Simulation summary

(001) facet of monoclinic-phase HfO$_{2}$, fluorinated to 7.6 bridging F per nm², surface Hf atom (bonded to 4 O and 2 F, and to O of the adsorbate; 1.0 Å below the adsorbate-free surface's top heavy atom; one of 2 alike) beside reacted Si(OEt)4 (split into C6H15O3Si (on Hf and O) and C2H5O (on Hf)), coverage = 0.95/nm2 by HSE06 ΔSCF on r2SCAN+rVV10 geometries (remark: its lab check passed, but had no case like this; one of several forms of this termination; the surface is metastable, as it has a lower form; its calibration, in a metal, may not carry over; other products may be lower; less sure for a transition metal in a compound) -> core-level Hf 4f7/2 binding energy (from the vacuum level of the adsorbate-free surface, calibrated to one measured line) 22.82 eV